Relaxed structures from a DFT study of interstitial H near the interface of Si3N4 on the polar faces of GaN

They can include metastable forms and reference structures, such as a clean host or a free molecule. Learned potentials proposed many of the starting structures, and made any amorphous part.

A periodic cell (Ga150H43N292Si100, charge -1), relaxed in HSE06:
585
Lattice="11.0371 11.4701 0 -11.9201 11.4701 0 -0.2932 -0.2245 23.9293" pbc="T T T"
H -4.23 10.299 0.024
H 7.231 10.312 0.016
N -1.757 12.702 0.445
N 9.719 12.704 0.438
N 0.03 6.632 0.538
N -0.411 18.099 0.531
N -2.294 4.406 0.683
N -2.737 15.875 0.678
N 0.763 3.57 0.829
N 2.166 8.86 0.839
N -0.94 9.638 0.793
N -7.172 11.089 0.771
N 4.305 11.089 0.776
N -10.233 11.907 0.848
N -4.925 13.435 0.812
N 6.554 13.436 0.815
N -8.08 14.188 0.831
N 3.4 14.184 0.837
N 0.322 15.036 0.83
N -5.789 16.451 0.756
N 5.693 16.451 0.761
N 1.728 20.328 0.823
N -1.382 21.108 0.775
N 3.056 5.78 0.879
N -3.172 7.359 0.93
N -6.21 8.078 0.894
N 5.263 8.08 0.894
N 1.246 11.904 0.86
N 2.619 17.245 0.872
N -3.618 18.828 0.919
N -4.06 10.402 1.011
N 7.416 10.406 1.002
Ga -2.247 10.973 1.324
Ga 9.23 10.973 1.312
Ga -3.181 13.97 1.256
Ga 8.298 13.97 1.257
Ga -1.787 19.312 1.34
Ga 0.403 1.683 1.354
Ga -0.526 4.876 1.414
Ga 4.753 6.263 1.416
Ga 1.781 7.032 1.369
Ga -1.344 7.842 1.355
Ga 0.841 10.185 1.399
Ga -8.542 12.374 1.446
Ga -0.037 13.153 1.364
Ga -6.227 14.644 1.407
Ga 5.252 14.644 1.413
Ga -0.969 16.344 1.41
Ga -4.074 17.032 1.45
Ga 4.313 17.732 1.416
Ga 1.343 18.5 1.356
Ga 0.401 21.654 1.381
Ga 2.584 4.085 1.463
Ga -3.631 5.562 1.46
Ga -7.56 9.338 1.487
Ga 3.917 9.34 1.496
Ga -5.389 11.741 1.452
Ga 6.09 11.743 1.455
Ga 2.936 12.373 1.457
Ga 2.143 15.554 1.465
Ga -4.479 8.615 1.566
Ga 6.998 8.619 1.554
N 0.35 1.749 3.325
N -0.512 4.836 3.334
N -1.374 7.849 3.315
N -2.26 10.94 3.301
N 9.219 10.941 3.286
N -0.086 13.214 3.339
N -3.122 13.976 3.27
N 8.357 13.976 3.272
N -0.954 16.3 3.327
N 1.252 18.559 3.335
N -1.816 19.315 3.296
N 0.375 21.597 3.347
N 2.57 4.003 3.404
N -3.602 5.55 3.379
N 4.816 6.319 3.383
N 1.69 7.093 3.353
N -7.566 9.366 3.402
N 3.909 9.367 3.414
N 0.813 10.125 3.369
N -5.387 11.666 3.402
N 6.094 11.666 3.405
N -8.437 12.422 3.391
N 3.036 12.418 3.406
N -6.265 14.733 3.365
N 5.213 14.732 3.371
N 2.128 15.47 3.404
N -4.046 17.016 3.367
N 4.377 17.789 3.383
N -4.477 8.613 3.468
N 6.999 8.618 3.454
Ga 0.802 3.512 3.996
Ga -2.267 4.268 3.985
Ga 3.025 5.808 3.981
Ga -0.053 6.603 4.019
Ga -3.129 7.335 4.023
Ga 2.122 8.864 4.026
Ga -0.95 9.649 3.982
Ga -4.024 10.428 4.013
Ga 7.462 10.428 4.013
Ga -10.235 11.932 3.964
Ga 1.242 11.925 3.99
Ga -1.828 12.71 3.996
Ga 9.652 12.704 3.995
Ga -4.908 13.467 3.959
Ga 6.573 13.467 3.963
Ga -8.017 14.206 4.025
Ga 3.46 14.206 4.032
Ga 0.36 14.984 4.002
Ga -2.707 15.741 3.983
Ga -5.816 16.501 4.019
Ga 5.661 16.502 4.024
Ga 2.583 17.277 3.977
Ga -0.492 18.07 4.002
Ga -3.575 18.804 4
Ga 1.682 20.331 4.009
Ga -1.389 21.118 3.963
Ga -6.254 8.086 4.063
Ga 5.231 8.086 4.059
Ga -7.137 11.156 4.058
Ga 4.347 11.159 4.062
N 0.808 3.519 5.949
N -2.263 4.273 5.935
N 3.021 5.809 5.945
N -9.348 8.873 5.944
N -0.952 9.649 5.94
N -10.225 11.956 5.918
N -4.912 13.457 5.93
N 6.569 13.456 5.933
N -2.702 15.747 5.932
N 2.586 17.271 5.934
N -0.505 18.047 5.935
N -3.596 18.807 5.926
N -1.389 21.113 5.908
N -1.383 1.215 5.957
N -5.362 5.032 5.963
N -0.068 6.587 5.964
N -3.138 7.344 5.962
N -6.258 8.098 5.995
N 5.225 8.097 5.99
N 2.13 8.878 5.972
N -4.026 10.413 5.962
N 7.465 10.412 5.962
N -7.139 11.156 5.998
N 4.349 11.159 6.003
N 1.248 11.93 5.963
N -1.827 12.694 5.958
N -8.015 14.219 5.972
N 3.463 14.212 5.979
N 0.367 14.984 5.955
N -5.806 16.503 5.957
Ga 0.382 1.735 6.618
Ga -2.709 2.485 6.591
Ga 2.578 4.026 6.597
Ga -0.5 4.791 6.593
Ga -3.594 5.55 6.569
Ga 4.785 6.301 6.599
Ga 1.712 7.087 6.595
Ga -1.379 7.879 6.605
Ga -4.483 8.624 6.584
Ga 7.007 8.623 6.578
Ga -7.603 9.367 6.632
Ga 3.897 9.371 6.616
Ga -10.66 10.175 6.573
Ga 0.808 10.154 6.622
Ga -2.266 10.914 6.614
Ga 9.236 10.893 6.635
Ga -5.366 11.678 6.602
Ga 6.13 11.674 6.606
Ga -8.474 12.44 6.615
Ga 3.009 12.436 6.625
Ga -0.061 13.207 6.627
Ga -3.156 13.967 6.588
Ga -6.245 14.716 6.591
Ga 5.235 14.712 6.596
Ga 2.136 15.497 6.601
Ga -0.937 16.272 6.606
Ga -4.036 17.024 6.563
Ga 4.339 17.77 6.603
Ga 1.269 18.555 6.582
Ga -1.829 19.336 6.564
N -2.711 2.487 8.542
N -0.489 4.8 8.543
N -3.596 5.561 8.505
N -6.685 6.286 8.548
N 4.787 6.291 8.546
N 1.714 7.092 8.537
N -4.491 8.625 8.526
N 6.985 8.629 8.52
N -10.622 10.252 8.486
N -3.16 13.969 8.539
N -6.249 14.711 8.541
N 5.231 14.704 8.546
N -4.051 17.023 8.498
N 1.294 18.532 8.502
N -1.88 19.329 8.466
N 0.386 1.754 8.588
N 2.579 4.027 8.554
N -1.375 7.907 8.554
N -7.621 9.349 8.566
N 3.89 9.358 8.554
N 0.814 10.15 8.592
N -2.267 10.91 8.574
N 9.258 10.871 8.593
N -5.376 11.663 8.561
N 6.122 11.657 8.566
N 3.011 12.432 8.579
N -8.455 12.459 8.568
N -0.051 13.2 8.598
N 2.14 15.481 8.558
N -0.924 16.277 8.553
Ga -2.271 4.292 9.13
Ga -0.057 6.605 9.14
Ga -3.151 7.354 9.124
Ga -6.27 8.09 9.146
Ga 5.235 8.084 9.143
Ga -2.705 15.78 9.129
Ga -3.596 18.818 9.108
Ga -1.379 1.198 9.198
Ga 0.833 3.525 9.237
Ga -5.35 5.017 9.159
Ga 3.014 5.804 9.198
Ga 2.133 8.862 9.222
Ga -4.041 10.396 9.188
Ga 7.479 10.389 9.196
Ga -7.175 11.129 9.172
Ga 4.332 11.139 9.178
Ga -1.833 12.701 9.194
Ga -4.927 13.448 9.185
Ga 6.559 13.444 9.19
Ga -8.016 14.23 9.212
Ga 3.458 14.22 9.216
Ga 0.387 14.999 9.239
Ga -5.792 16.487 9.157
Ga 2.569 17.271 9.192
Ga -0.496 18.146 9.168
Ga -0.935 9.681 9.284
Ga -10.204 11.942 9.254
Ga 1.268 11.915 9.28
Ga 1.577 20.329 9.254
Ga -1.252 21.051 9.304
H -0.127 19.955 9.96
N -3.131 7.376 11.04
N -3.563 18.85 11.032
N -1.417 1.255 11.138
N -2.279 4.343 11.056
N -5.337 4.984 11.112
N 3.009 5.805 11.146
N -0.058 6.635 11.061
N -6.223 8.044 11.086
N 5.252 8.045 11.081
N -7.187 11.099 11.111
N 4.282 11.09 11.116
N -1.856 12.709 11.136
N -2.725 15.797 11.056
N -5.773 16.456 11.109
N 2.562 17.273 11.144
N -0.513 18.048 11.101
N 0.832 3.535 11.233
N -9.288 8.847 11.233
N 2.148 8.831 11.18
N -4.046 10.391 11.161
N 7.428 10.399 11.169
N -10.195 11.901 11.247
N -4.926 13.431 11.155
N 6.552 13.433 11.16
N -8.02 14.234 11.169
N 3.456 14.226 11.172
N 0.392 14.98 11.24
N -0.923 9.739 11.319
N 1.28 11.89 11.261
N -1.396 21.261 11.429
Ga -2.703 2.566 11.699
Ga -0.516 4.866 11.651
Ga -3.607 5.622 11.716
Ga 4.804 6.25 11.705
Ga -6.686 6.252 11.707
Ga -1.386 7.894 11.734
Ga -4.478 8.583 11.707
Ga 7.013 8.586 11.703
Ga 3.936 9.278 11.746
Ga -5.44 11.629 11.712
Ga 6.037 11.626 11.719
Ga -3.149 14.029 11.698
Ga -0.962 16.306 11.67
Ga -4.036 17.096 11.712
Ga -1.805 19.382 11.738
Ga 0.358 1.708 11.834
Ga 1.677 7.05 11.816
Ga -7.527 9.289 11.766
Ga -8.426 12.432 11.846
Ga -0.085 13.174 11.846
Ga -6.25 14.69 11.771
Ga 5.225 14.688 11.772
Ga 1.224 18.532 11.815
Ga 2.607 4.053 11.918
Ga -2.35 10.999 11.86
Ga 9.123 11.017 11.895
Ga 3.051 12.432 11.858
Ga 2.161 15.526 11.919
Ga -10.559 10.102 12.01
Ga 0.931 10.102 12.004
H 0.226 1.533 13.383
H -8.143 12.594 13.438
H 3.307 12.585 13.447
H -0.23 12.976 13.39
N -5.811 11.47 13.548
N -2.539 2.951 13.557
N -0.681 5.195 13.588
N -3.392 5.771 13.634
N -6.461 6.088 13.606
N 5.013 6.089 13.604
N -1.483 7.812 13.632
N -4.495 8.271 13.601
N 6.984 8.263 13.596
N 5.663 11.486 13.557
N -2.977 14.41 13.554
N -1.126 16.645 13.608
N -3.84 17.229 13.635
N -1.927 19.26 13.641
N 1.398 7.127 13.741
N 4.058 8.669 13.743
N 2.948 4.271 13.8
N -7.41 8.667 13.766
N 2.504 15.739 13.804
N 0.957 18.593 13.752
N -2.897 11.463 13.943
N -6.344 14.594 13.871
N 5.129 14.597 13.873
H -0.015 4.532 14.008
N -9.899 9.812 13.98
N 1.566 9.809 13.963
N 8.571 11.486 13.963
H -0.463 15.982 14.031
Si -2.323 4.57 14.08
H 4.266 9.603 14.126
H -5.375 14.845 14.094
H 6.099 14.849 14.092
Si -2.769 16.03 14.085
Si -3.078 7.41 14.152
Si -5.983 7.596 14.2
Si 5.497 7.596 14.192
H -7.206 9.598 14.155
Si -3.519 18.869 14.151
Si -0.22 6.831 14.264
Si -0.661 18.288 14.267
Si -7.368 16.106 14.357
Si 4.107 16.109 14.359
H 0.453 2.654 14.461
Si 2.383 8.332 14.48
H -2.16 10.967 14.49
H 9.313 10.983 14.495
H 0.015 14.112 14.474
Si 1.941 19.802 14.486
Si -4.522 11.174 14.622
Si 6.952 11.191 14.634
Si -6.324 12.796 14.573
Si 5.155 12.809 14.585
Si -3.086 13.178 14.717
Si 8.389 13.191 14.725
N 0.556 3.394 15.159
N 0.117 14.849 15.173
Si 2.177 3.905 15.27
Si -10.578 10.59 15.264
Si 0.899 10.59 15.257
N -4.667 12.837 15.286
N 6.806 12.853 15.3
Si 1.736 15.373 15.275
N -10.4 12.269 15.516
N 1.084 12.265 15.514
N -2.268 4.325 15.747
N -0.802 10.64 15.682
N -1.245 22.112 15.686
N -8.554 14.205 15.848
N -2.721 15.779 15.753
N -1.377 1.836 15.917
N -5.782 7.634 15.914
N 5.692 7.642 15.905
N -3.009 7.852 15.86
N -4.892 10.167 15.928
N 6.585 10.171 15.93
N -7.264 11.928 15.903
N 4.214 11.929 15.909
N -1.821 13.296 15.913
N 2.927 14.204 15.851
N -3.456 19.316 15.861
N -0.39 6.781 16.015
N -0.834 18.244 16.021
N -7.219 16.293 16.09
N 4.256 16.295 16.092
Si -0.861 3.458 16.173
N -8.674 8.031 16.182
N 2.805 8.036 16.172
Si -1.308 14.92 16.177
Si -0.1 0.799 16.284
Si -0.538 12.269 16.282
Si -8.899 12.643 16.28
Si 2.582 12.642 16.284
H -2.426 5.111 16.36
N 1.949 5.248 16.405
Si -4.442 8.581 16.438
Si 7.036 8.583 16.435
H -2.876 16.571 16.362
N 1.505 16.714 16.41
Si -1.672 7.578 16.898
Si -7.1 7.921 16.904
Si 4.377 7.923 16.899
N -10.188 10.026 16.908
N 1.29 10.021 16.899
Si -6.208 10.86 16.916
Si 5.27 10.861 16.919
Si -2.115 19.045 16.898
Si -7.389 14.803 16.982
Si 4.09 14.805 16.986
H -5.515 13.507 17.058
H 5.964 13.51 17.062
Si 3.444 5.387 17.203
Si 0.492 5.746 17.154
Si 3 16.859 17.207
Si 0.048 17.213 17.157
Si -0.361 10.193 17.301
Si -0.803 21.664 17.304
N -7.23 9.571 17.526
N 4.245 9.571 17.526
N -0.409 4.21 17.615
Si -8.966 9.155 17.599
Si 2.513 9.157 17.598
N -0.855 15.676 17.617
N -6.236 13.815 17.715
N 5.243 13.817 17.72
H -4.667 6.047 17.845
H -5.109 17.516 17.843
N -1.174 8.908 17.939
N -9.329 12.822 17.927
N 2.148 12.821 17.929
N -1.617 20.377 17.939
N -0.144 0.311 18.008
N -0.583 11.779 18.006
N -2.077 6.428 18.092
N 4.062 6.693 18.1
N -2.519 17.897 18.094
N 3.624 18.161 18.106
N 3.5 3.998 18.204
N -4.391 8.764 18.153
N 7.082 8.765 18.151
N -5.074 11.585 18.173
N 6.402 11.585 18.176
N 3.058 15.468 18.208
H -9.876 12.081 18.336
H 1.596 12.084 18.338
N 0.604 6.743 18.588
N 0.163 18.209 18.59
H -3.175 13.607 18.674
H 8.302 13.611 18.677
Si -3.547 5.989 18.799
Si -3.989 17.458 18.798
Si -4.11 10.356 18.876
Si 7.367 10.356 18.876
Si -9.245 14.194 18.938
Si 2.236 14.194 18.941
N -1.827 2.206 19.124
Si -1.414 3.887 19.051
Si -6.017 12.742 19.148
N -2.268 13.673 19.124
Si -1.858 15.356 19.052
Si 5.461 12.743 19.152
N -3.121 4.424 19.341
N -9.365 8.839 19.336
N 2.112 8.841 19.334
N -3.563 15.892 19.34
Si -1.113 0.681 19.421
Si -0.909 6.51 19.376
Si -1.552 12.15 19.421
Si -1.351 17.978 19.377
N -2.499 10.669 19.498
N 8.977 10.668 19.498
Si -1.369 9.293 19.637
Si -1.812 20.762 19.637
Si -4.974 8.121 19.717
Si 6.503 8.12 19.715
Si 4.277 6.273 19.82
Si 3.837 17.742 19.823
Si 1.604 7.261 19.936
Si 1.163 18.729 19.937
N 1.303 3.027 19.966
N -6.94 11.398 19.951
N 4.539 11.397 19.953
N 0.864 14.496 19.969
N -0.546 4.975 20.076
N -8.102 13.757 20.119
N 3.38 13.755 20.121
N -0.988 16.442 20.078
N -3.979 6.856 20.249
N -6.492 16.369 20.174
N 4.988 16.368 20.179
N -4.422 18.326 20.247
N 2.566 5.857 20.269
N -1.581 7.77 20.318
N -6.58 7.92 20.27
N 4.897 7.92 20.267
N -4.836 9.75 20.315
N 6.64 9.748 20.315
N 2.125 17.325 20.272
N -2.023 19.24 20.319
Si -4.366 4.042 20.438
N -5.522 13.946 20.359
N 5.959 13.946 20.363
Si -4.809 15.511 20.436
N -9.779 11.785 20.503
N 1.701 11.785 20.505
Si 1.128 4.654 20.611
N -0.024 9.886 20.586
Si -9.757 10.058 20.572
Si 1.722 10.059 20.574
Si 0.686 16.123 20.612
N -0.466 21.356 20.585
Si -6.693 9.737 20.798
Si 4.785 9.736 20.799
Si -8.145 12.196 20.798
Si 3.335 12.195 20.801
Si -7.023 14.829 20.753
Si 4.458 14.828 20.758
N -0.486 0.931 21.138
Si 1.134 1.597 21.051
H -0.38 10.699 21.101
N -0.926 12.4 21.139
Si 0.693 13.067 21.053
H -0.822 22.169 21.1
Si -2.785 7.368 21.469
N 0.697 7.359 21.547
H 0.153 8.218 21.497
Si -3.228 18.837 21.467
N 0.255 18.826 21.547
H -0.29 19.686 21.497
N -8.334 9.886 21.665
N 3.144 9.884 21.666
Si -4.214 10.088 21.913
Si 7.265 10.087 21.912
N 7.931 11.744 22.15
N -4.113 4.297 22.174
N -3.546 11.744 22.154
N -4.556 15.766 22.171
N 0.775 4.827 22.319
N -3.278 8.738 22.32
N 8.2 8.736 22.317
N 0.333 16.294 22.319
N -1.933 6.022 22.36
N -5.945 10.145 22.396
N 5.533 10.144 22.397
N -7.402 15.099 22.409
N 4.079 15.096 22.414
N -2.376 17.49 22.356
Si -1.67 1.254 22.505
N 1.677 2.301 22.533
N -1.355 3.03 22.521
H -4.347 12.284 22.496
H 7.129 12.284 22.49
N -7.844 12.406 22.471
N 3.635 12.403 22.475
Si -2.109 12.722 22.508
N 1.237 13.768 22.537
N -1.796 14.497 22.522
H -5.988 6.11 22.562
H 5.491 6.112 22.557
Si -0.167 6.232 22.643
Si -0.61 17.699 22.64
Si -2.507 4.392 22.838
Si -2.95 15.86 22.835
Si -6.134 16.186 22.936
Si 5.347 16.185 22.941
Si 0.38 3.35 23.039
Si -7.421 10.826 22.953
Si 4.057 10.824 22.956
Si -8.492 13.873 23.041
Si 2.988 13.87 23.046
Si -0.06 14.817 23.04
H 1.927 8.638 23.749
H -1.301 9.398 23.704
H 1.493 20.105 23.733
H -1.748 20.868 23.687
H -6.459 7.906 23.806
H 5.005 7.909 23.806
H -3.964 18.762 23.84
H -3.516 7.293 23.851
